DFT results

formula  space group  system  theory  remark  result
surface reaction SiF3I_ads → SiF3_ads + I_ads on CoSi2(110), Co/Si termination  -  -  harmonic transition-state theory on RPBE//rev-vdW-DF2  the reactant is unbound in this method, so this means little  log10 of the forward rate constant in s⁻¹ (200 °C) 7.2; log10 of the forward rate constant in s⁻¹ (300 °C) 8.1; log10 of the forward rate constant in s⁻¹ (400 °C) 8.8
MeOH adsorbed on bare β-Si3N4(10-10)  -  adsorbed without dissociation, 0.76/nm²  ωB97M-V//r2SCAN+rVV10  not checked against measurements  adsorption energy (negative if bound) -1.96 eV
hydroxylated (101) face of α-cristobalite (SiO2) bearing 4.9 Q³ silanols per nm²  -  etch step (*CH2)SiF(CH3)2 + HF(g) + H2O(g) → *CH3 + H2O(g) + SiF2(CH3)2(g) (HF breaking the last Si-C back bond, with H2O as the proton's relay), lateral cell size: 1.63 nm²  HSE06-D3(BJ)//r2SCAN+rVV10 with a ωB97M-V cluster correction  not checked against measurements  co-adsorption energy of both molecules before reaction (negative if bound) -1.21 eV; reaction energy (from the separated reactants to the separated products) -1.03 eV; reaction energy (from the separated reactants to the adsorbed products, before desorption) -2.10 eV; desorption energy of both gaseous products 1.07 eV
Si  Fd-3m  Tl on Si's site at the perfect 60° dislocation, Burgers vector 1/2⟨110⟩, line along ⟨110⟩, glide plane (111), core structure: glide set, with a 5/7 ring and its core atoms paired along the line, one defect per 15.4 Å of line  r2SCAN  this method missed its lab check; the clean dislocation would itself be charged  binding energy to the dislocation (positive if they attract, charge -1) 1.26 eV